DFT results

Q: What does RPBE-D3//r2SCAN+rVV10 give for trifluoroacetylacetone (enol) adsorbed on Si(100)-(2×1), with one H on each dimer atom (coverage 0.85 per nm², reacted: C5H6O2F3 (with H from the surface, on Si), 1 O-H bond opened and 1 O-H bond formed) (remark: not checked against measurements; other products may be lower)?
A: The E_ads for reactive adsorption from the gas phase (negative if exothermic) is -1.03 eV.

Task: estimate the RPBE-D3//r2SCAN+rVV10 result for AlHMe2 adsorbed on amorphous SiO2 with 4.1 OH per nm² (coverage 0.69 per nm², reacted: split into AlC2H6 (on O) and H (on Si), 1 Al-H bond opened) (remark: the same calculation in r2SCAN+rVV10 missed its lab check; one small patch, and a learned potential made the glass; counts from the monomer, though the vapour can be largely dimers; the surface is metastable, as it has a lower form; other products may be lower).
Answer: E_ads for reactive adsorption from the gas phase (negative if exothermic) -2.00 eV

Q: What does r2SCAN+rVV10 give for WF6 adsorbed on aminated monoclinic HfO2(001), with 3.8 bridging NH2 and 3.8 bridging OH per nm² (coverage 0.95 per nm², reacted: split into WNH2F5 (with NH2 from the surface, on Hf and O) and F (on Hf), 1 W-F bond opened) (remark: not checked against measurements; the surface is metastable, as it has a lower form; other products may be lower)?
A: The E_ads for reactive adsorption from the gas phase (negative if exothermic) is -2.06 eV.